crystal  system  method  remark  isotropic ²⁹Si hyperfine coupling a [MHz]  axial ²⁹Si hyperfine coupling b (A∥ = a + 2b) [MHz]
silicon (Si)  substitutional iron dopant (Fe_{Si}), charge +1, spin 3/2, about Cs symmetry, nucleus: Si with 3 Si at 2.35 Å and 1 Fe at 2.43 Å, 2.43 Å from the atom with the most spin  DD-PBE0 on HSE06 geometries  not fully relaxed; may be spin-contaminated; not a gapped ground state in this method; sensitive to the k-mesh; rough, as it's sensitive to the k-mesh; the isotropic part lacks core polarization  31.5  6.54